At the r²SCAN+rVV10 level, perovskite SrTiO3 with 2 Ta substituting for Ti and 1 Sr vacancy per 4 formula units (lowest arrangement found, stress-free, space group C2, pseudocubic axes a ≤ b ≤ c) (remark: not checked against measurements; its symmetry isn't settled) shows an a of 3.912 angstrom, a lattice parameter b of 3.927 angstrom, a unit-cell dimension c of 3.927 angstrom, a unit-cell volume per formula unit (V/Z) of 60.33 Å³ and a mean metal–anion–metal bridging angle between octahedra of 171.9 deg.
According to PBEsol ΔSCF on r²SCAN+rVV10 geometries, an O atom (in H3O3Si; bonded to 2 O) of the adsorbed product of the step O-SiH3* + O3 → O-SiH2(OOOH)* (earlier: SiH3(NiPr2) binds at O-H and loses NiPr2 as HNiPr2) on α-cristobalite SiO2(101) surface with 4.9 single silanol groups per nm² (coverage 0.61 per nm²) (remark: its lab check passed, but had no case like this; the product may have lower forms; less sure, as electrons probably drifted into a level that the hole pulls down) has a binding energy Eb of the oxygen 1s level with respect to the vacuum level of the surface without adsorbates (calibrated to one measured line) of 541.06 eV and a ΔEB(O 1s) relative to the substrate line of 3.12 eV.
At the RPBE//rev-vdW-DF2 level, Ir(cyclo[C(CHCH3)CHCHCHCH])(chd)* → Ir(chd)* + cyclo[C(CHCH3)CHCHCHCH]* on Ir(211) (chd: 1,3-cyclohexadiene) (remark: this method puts whole depositions too far uphill) shows a ΔEr (each adsorbed species calculated separately) of -0.71 eV.
According to r2SCAN meta-GGA, a Zn atom (bonded to 4 O at 1.95 to 2.05 Å) (the lower in coupling of 2 such) in amorphous In-Ga-Zn-O (In:Ga:Zn = 1:1:2) (defect-free, quenched sample 1) (remark: such values missed their lab check; a learned potential made the glass) has a C_Q(⁶⁷Zn) of -17.9 MHz and an EFG tensor asymmetry of 0.09.
According to HSE06 hybrid DFT, Si on O's site in monoclinic ZrO2 in P21/c (on the 4e site with 3 Zr + 1 O neighbours at a mean 2.21 Å) has a nearest-neighbor Si-Zr distance (charge state -4) of 2.43 angstrom and a Si dopant offset from the lattice site at q = -4 of 1.30 angstrom.
According to ωB97M-V//ωB97X-D3(BJ), gaseous SbF2Cl (name: chlorodifluoroantimony) has a Sb 5p character of the excess-electron orbital in the relaxed anion of 81 %, a F 2p character of the excess-electron orbital in the relaxed anion of 10 %, a Cl 3p character of the excess-electron orbital in the relaxed anion of 7 % and an excess-electron orbital RMS radius (optimised anion) of 1.8 angstrom.
According to HSE06 hybrid DFT, a substitutional nitrogen impurity (N_O) in an amorphous oxide of In and Ga in the atomic ratio 1:5 (at an O site originally bonded to Ga at 1.91 Å, Ga at 2.06 Å, Ga at 2.07 Å, In at 2.33 Å) (remark: a learned potential made the glass; not checked against measurements, and a related check on crystals missed; one site in one model) has a (-1/+1) thermodynamic transition level above the valence band edge of 1.55 eV.
At the transition-state theory on ωB97M-V//r²SCAN+rVV10 level, the ligand transfer F* + BCl3 → Cl* + BFCl2, which hands Cl to a top Hf atom (originally bonded to 5 F and 3 O) on fluorine-terminated m-HfO2(-111) with a F surface density of 18.3 nm⁻² (1.31 nm² cell) (remark: r2SCAN+rVV10 missed its lab check on barriers; a lower path may exist; a surface atom is also pulled from its site; the starting site has a lower form; the surface is metastable, as it has a lower form) shows a log10 of the reaction rate per free site (s⁻¹) from the gas at 1 Torr and 150 °C of -5.8, a log10 of the reaction rate per free site (s⁻¹) from the gas at 1 Torr and 250 °C of -4.5, a log10 of the reaction rate per free site (s⁻¹) from the gas at 1 Torr and 350 °C of -3.5, a log10 of the kinetic constant in s⁻¹ for the adsorbed molecule passing over the barrier at 150 °C of -0.1, a log10 of the kinetic constant in s⁻¹ for the adsorbed molecule passing over the barrier at 250 °C of 2.2 and a log10 of the kinetic constant in s⁻¹ for the adsorbed molecule passing over the barrier at 350 °C of 3.7.
According to r²SCAN ΔSCF on r²SCAN+rVV10 geometries, a C atom (bonded to H and 2 C) of intact adsorbed hexafluoroacetylacetone (enol) on Ru(0001), with a quarter layer of O in hcp hollows (2×2) (coverage 0.99 per nm²) (remark: not checked against measurements) has a core-level C 1s binding-energy shift (relative to C bonded to H and 2 C in gaseous Hhfac, after adding the adsorbate-free surface's work function) of -2.46 eV, an initial-state part of the C 1s shift (relative to C bonded to H and 2 C in gaseous Hhfac, after adding the adsorbate-free surface's work function) of 0.16 eV and a final-state (screening) part of the C 1s shift (relative to C bonded to H and 2 C in gaseous Hhfac, after adding the adsorbate-free surface's work function) of -2.62 eV.
According to transition-state theory with Eckart tunneling on ωB97M-V//ωB97X-D3(BJ), SnCl2 + HCOOH → Sn(HCOO)Cl + HCl (gas-phase protonolysis) (remark: this method missed its lab check on rates) has a log₁₀ of the second-order rate constant (cm³ molecule⁻¹ s⁻¹) in the infinite-pressure limit at 100 °C of -14.8, a log₁₀ of the second-order rate constant (cm³ molecule⁻¹ s⁻¹) in the infinite-pressure limit at 200 °C of -14.7, a log₁₀ of the second-order rate constant (cm³ molecule⁻¹ s⁻¹) in the infinite-pressure limit at 300 °C of -14.6 and a log₁₀ of the second-order rate constant (cm³ molecule⁻¹ s⁻¹) in the infinite-pressure limit at 400 °C of -14.5.
At the scalar-relativistic PBE0 level, a pair of neutral He and Mn atoms in vacuum (lowest electronic state found, head-on collision, by centre-of-mass energy) (remark: not checked against measurements) shows a r_min at 1000 eV of 0.2176 angstrom and a r_min at 3000 eV of 0.1156 angstrom.
According to HSE06 on r²SCAN geometries, an In atom (bonded to 6 O at 2.11 to 2.32 Å) in amorphous In-Ga-Zn-O (In:Ga:Zn = 10:1:1) (defect-free, quenched sample 1) (remark: such values missed their lab check, which had only other elements; a learned potential made the glass) has a ¹¹⁵In C_Q of 188 MHz.
According to r²SCAN+rVV10, a substrate-free Hf0.5Zr0.5O2 film with a thickness of 8 cation layers, cut parallel to the (011) plane of the polar Pca21 crystal (polar axis c, Hf and Zr in alternate planes, with 1 × (OH⁻ added on the positive face and H⁺ added on the negative face) per 37 Å² cell) (remark: not checked against measurements; sensitive to the arrangement of H; the k-mesh can miss a band edge) has an electron affinity (EA) based on the bulk conduction band edge, on the face with positive polarisation charge of 2.82 eV and a bulk-referenced electron affinity (negative polarization face) of 1.57 eV.
At the DFT-LDA level, Ti-doped monoclinic ZrO2 (P21/c) with 18.8% of cation sites substituted (stress-free, one quasi-random Zr26Ti6O64 cell) (remark: not checked against measurements) shows a theoretical band gap (counting any defect levels) of 2.93 eV.
According to HSE06 on r²SCAN+rVV10 geometries, tin-doped monoclinic ZrO2, S.G. P21/c, 6.25% cation-site doping, 1.56% of O sites vacant and uncompensated (stress-free, one quasi-random Zr30Sn2O63 cell) (remark: not checked against measurements) has a theoretical band gap (counting any defect levels) of 3.41 eV.
According to PBE0-D3(BJ)//ωB97X-D3(BJ), the gas-phase dissociation PhEt → Ph + C2H5 (parent molecule: ethylbenzene) (remark: not checked against measurements) has a bond dissociation energy D_0 of 4.20 eV.
At the rev-vdW-DF2//r²SCAN+rVV10 level, the reaction O-H* + SiCl4 → O-SiCl3* + HCl (first ligand exchange) on dimerized silicon (100)-(2×1) whose dimers each carry one hydrogen atom and one OH group, the latter always on the same side of the row (1.18 nm² cell) (remark: not checked against measurements) shows a reactant Ead (negative for exothermic adsorption) of -0.36 eV, an overall reaction energy ΔE (isolated reactants → isolated products) of -0.52 eV, a relative energy of the adsorbed product state before desorption (separated reactants = 0) of -0.72 eV and a desorption energy of the gaseous byproduct of 0.20 eV.
According to r²SCAN-D4//ωB97X-D3(BJ), the gas-phase ion-pair formation e⁻ + GaMe(Me-amd) → GaMe⁺ + Me-amd⁻ + e⁻ (Me-amd: N,N'-dimethylacetamidinato) (remark: not checked against measurements) has a 0 K thermochemical threshold energy of 8.50 eV.
At the r2SCAN meta-GGA level, slip by 1/6[11-2] on (111) in TeZn in No. 216 (in the glide set, under 3% tensile strain along the plane's normal, counting the work against that constant stress) shows a slip vector magnitude of 2.496 angstrom.
According to HSE06 hybrid DFT, S_Ti in free-standing monolayer TiS3 (remark: such values missed their lab check) has a (0/+1) thermodynamic transition level above the valence band edge of -0.05 eV, a (0/+1) thermodynamic transition level below the conduction band edge of 1.14 eV and an ε(+1/0) vs. vacuum of -5.82 eV.
According to HSE06 hybrid DFT, interstitial F in InGaZnO4 in P2/m (with its cations ordered, net spin 3 μB at charge +2 and 2 μB at charge +1, in a metastable form at charge +1) (remark: the same atoms are lower as another defect; from an extrapolated curve; such values missed their lab check) has a lattice relaxation energy in charge state +2, starting from the relaxed structure of charge state +1 of 0.85 eV and a Huang–Rhys factor S for relaxation in charge state +2 from the geometry of charge state +1 of 30.
According to B2GP-PLYP-D3(BJ)//ωB97X-D3(BJ), the gas-phase dissociative ionization e⁻ + B2H6 → BH3⁺ + BH3 + 2 e⁻ (remark: not checked against measurements) has a 0 K thermochemical threshold energy of 13.38 eV.
At the RPBE//rev-vdW-DF2 level, Cl5Nb in No. 12 (remark: not checked against measurements; has imaginary modes) shows an enthalpy of formation of -1.21 eV per atom. Experiment gives Cl5Nb (C2/m) a formation enthalpy of -797.5 kJ/mol (monoclinic, 298 K).
According to ωB97M-V//ωB97X-D3(BJ), the gas-phase dissociative electron attachment e⁻ + CrO(OH) → Cr(OH)⁻ + O (remark: not checked against measurements; unsure, as CCSD(T) disagrees) has a 0 K thermochemical threshold energy of 4.34 eV.